With HSE06 + transition-state theory with r2SCAN prefactors, we obtain for interstitial H in a-InGaZnO4 cooled at a rate of 270 K ps⁻¹ (number of atoms: 168, sample index: 6) (remark: a learned potential made the glass; the activation energy is too high, to judge by measurements) a log10 D_eff [cm²/s] (T = 300 °C, EF = CBM, trapping at q = -1) of -13.4.